Calculated properties

[r²SCAN+rVV10//rev-vdW-DF2] the reaction MoO2Br* → MoO2* + Br* on Si-terminated tetragonal MoSi2(112) (remark: the same calculation in rev-vdW-DF2 missed its lab check; the surface itself rearranges): barrier height from the adsorbed reactant to the transition state = 0.23 eV
[rev-vdW-DF2] reaction Ti(N(CH3)2)2Cl2* → Ti(CH3NCH2)(N(CH3)2)Cl2* + H* on Al-terminated Al3Ti(110) (remark: this method missed its lab check): barrier height from the adsorbed reactant to the transition state = 1.61 eV, apparent activation energy relative to the gas-phase reactant = -0.57 eV